First-principles data

With HSE06 hybrid DFT, we obtain for the Va_{O}-Va_{O} complex in β-Ga2O3 (C2/m) a transition level above valence band (+2/0) of 2.94 eV and a transition level below conduction band (+2/0) of 1.26 eV.
Calculations on Cu3FeS4 (I-42m) with r2SCAN with spin–orbit coupling yield an orbital moments (spins along c, Fe) of 0.036 μB and an orbital moments (spins along a, Fe) of 0.036 μB.